First-principles data

| Compound | Symmetry | System | Method | Remark | Density of states within about 0.2 eV of the Fermi energy [states/eV per atom] |
|---|---|---|---|---|---|
| ZrHfN2 (zirconium hafnium nitride) | P4/mmm, #123 | (110) surface, slab thickness = 9.0 Å | PW91 | - | 0.406 |
| intermetallic PtPd | I41/amd, #141 | (110) surface, slab thickness = 7.0 Å | rev-vdW-DF2 | - | 2.026 |
| intermetallic LaAuAl3 | I4mm, #107 | (100) surface, slab thickness = 4.4 Å | DFT-PBE | - | 0.597 |
| intermetallic RuRhAl2 | P4/mmm, #123 | (110) surface, slab thickness = 8.4 Å | DFT-PBEsol | - | 0.641 |
| HfTaC2 (hafnium tantalum carbide) | P4/mmm, #123 | (110) surface, slab thickness = 11.3 Å | r2SCAN+rVV10 | - | 0.294 |
| NbW2CrP2 (niobium tungsten chromium phosphide) | P4mm, #99 | (110) surface, slab thickness = 9.0 Å | DFT-r2SCAN | doubtful | 0.565 |
| In4Te3 (indium telluride) | R-3m, #166 | (10-11) surface, slab thickness = 3.7 Å | DFT-r2SCAN | doubtful | 0.444 |
| ZrGa2-type Al2Ti | - | - | DFT-PBE | - | 0.427 |